[LAK] Ag1 Cu1 Ge4 La2 (P-4m2, No. 115) (remark: doubtful: it includes the strain energy of another functional's geometry): formation energy = -0.30 eV/atom